Simulation summary

Formula & Space group & Theory & Result \\
\hline
Mg$_{5}$Ag$_{4}$Al$_{4}$ & I4/m & DFT (r2SCAN) & silver electric field gradient (V$_{zz}$) -1.48 ×10²¹ V/m²; η of the EFG at Ag 0.32; aluminum electric field gradient (V$_{zz}$) 1.14 ×10²¹ V/m²; η of the EFG at Al 0.22; Al quadrupolar coupling constant C$_{Q}$ (absolute value) 4.02 MHz; highest-frequency Al NQR line 1.20 MHz \\
Ba$_{4}$BiS$_{2}$ & Cmcm & r²SCAN+rVV10 & Ba 5p electron count per atom (filled states) 6.0; E$_{F}$-referenced center of mass of the occupied Ba 5p partial DOS -14.35 eV; Bi 6s electron count per atom (filled states) 1.8; E$_{F}$-referenced center of mass of the occupied Bi 6s partial DOS -10.20 eV; Bi 6p electron count per atom (filled states) 4.9; E$_{F}$-referenced center of mass of the occupied Bi 6p partial DOS -1.73 eV \\
LiTa$_{2}$SbO$_{8}$ & Cmmm & DFT (r2SCAN) & m$_{e}$*[001] 0.59 m₀; a-axis electron effective mass 1.2 m₀; electron mass parallel to the b-axis 1.6 m₀ \\
Au$_{3}$SnBi$_{2}$ & Cmcm & r²SCAN+rVV10 & shear elastic modulus 20.4 GPa; Young's modulus of elasticity 57.0 GPa; Poisson's ratio ν 0.40; mass per unit volume 12.8 g/cm3; K 90.9 GPa; universal anisotropy index (5G_V/G$_{R}$ + K$_{V}$/K$_{R}$ − 6) 1.3 \\
La$_{5}$As$_{4}$Te & Immm & r²SCAN+rVV10 & Bader partial charge averaged over La sites 1.64 e; Bader partial charge averaged over As sites -1.72 e; Bader partial charge averaged over Te sites -1.31 e \\
CdGa$_{2}$Br$_{6}$ & C2/c & r²SCAN+rVV10 & hole effective mass at 16° from the a axis 0.98 m₀; valence-band hole effective mass at an angle of 16° to the reciprocal axis c* 4.1 m₀; hole mass along the b-axis 10 m₀ \\
AuIn & Pnma & DFT (r2SCAN) & interband contribution to ε$_{2}$ at 3 eV 6.9; interband contribution to ε$_{2}$ at 5 eV 3.2 \\
NaU2O2Br6 & Immm & hybrid DFT (HSE06) & calculated band gap 1.41 eV \\
C$_{10}$H$_{18}$CaO$_{5}$ & P$\bar{1}$ & r²SCAN+rVV10 & shear elastic modulus 9.8 GPa; Young's modulus of elasticity 25.8 GPa; Poisson's ratio ν 0.32; mass per unit volume 1.49 g/cm3; K 12.0 GPa; universal anisotropy index (5G_V/G$_{R}$ + K$_{V}$/K$_{R}$ − 6) 20 \\
CoF$_{2}$·2H$_{2}$O & P$\bar{1}$ & r²SCAN+U+rVV10 & Co 3d electron count per atom (filled states) 7.2; barycentre of the filled part of the Co 3d band referenced to the valence band edge E$_{v}$ -2.05 eV; O 2p electron count per atom (filled states) 5.1; barycentre of the filled part of the O 2p band referenced to the valence band edge E$_{v}$ -4.57 eV; H 1s electron count per atom (filled states) 0.3; barycentre of the filled part of the H 1s band referenced to the valence band edge E$_{v}$ -7.67 eV \\
Ti4NbNi5Sn5 & R3m & DFT (r2SCAN) & interband contribution to ε$_{2}$ at 0.5 eV 3.4; interband contribution to ε$_{2}$ at 0.75 eV 2.1; interband contribution to ε$_{2}$ at 1 eV 0.99; interband contribution to ε$_{2}$ at 1.25 eV 3.7; interband contribution to ε$_{2}$ at 1.5 eV 16; interband contribution to ε$_{2}$ at 2 eV 29 \\
Tm$_{2}$Au$_{2}$In & P4/mbm & DFT (r2SCAN) & single-crystal elastic constant C11 141 GPa; single-crystal elastic constant C12 78.4 GPa; single-crystal elastic constant C13 76.5 GPa; single-crystal elastic constant C33 122 GPa; single-crystal elastic constant C44 51.8 GPa; single-crystal elastic constant C66 45.4 GPa \\
SrRhGe$_{2}$Si & I4mm & DFT (r2SCAN) & ε$_{1}$ at 633 nm -9.1; imaginary part of the dielectric function at 633 nm 13 \\
C$_{23}$H$_{27}$N$_{3}$O$_{3}$S & P1 & r²SCAN+rVV10 & mean atoms-in-molecules (AIM) basin volume for C 10.3 Å³; mean atoms-in-molecules (AIM) basin volume for H 6.0 Å³; mean atoms-in-molecules (AIM) basin volume for O 18.3 Å³; mean atoms-in-molecules (AIM) basin volume for N 12.9 Å³; mean atoms-in-molecules (AIM) basin volume for S 5.0 Å³ \\
Pt3GeBi2 & Cmcm & DFT (r2SCAN) & Bader partial charge averaged over Pt sites -0.66 e; Bader partial charge averaged over Ge sites 0.65 e; Bader partial charge averaged over Bi sites 0.67 e \\
Na$_{5}$RuO$_{5}$ & C2/m & DFT (r2SCAN) & valence-band hole effective mass at an angle of 3° to the reciprocal axis c* 5.0 m₀; hole effective mass at 3° from the a axis 14 m₀; hole mass along the b-axis 29 m₀ \\